Computed values

Crystal	Case	Method	Remark	Infrared intensity (per cell, field normal to the surface) [km/mol]
(101) surface of α-cristobalite SiO2 with 4.9 Q³ silanols/nm²	band of the bend of CH bonded to two C and Hf (the 2nd highest in wavenumber of 6 such; 2 modes per cell) at the reacting site before the step O-Hf(C5H5)2Cl* + H2O → O-Hf(C5H5)2(OH)* + HCl (earlier: HfCp2Cl2 binds at O-H and loses Cl as HCl), 1.6 nm² supercell	DFT (PBEsol)	not checked against measurements	0.1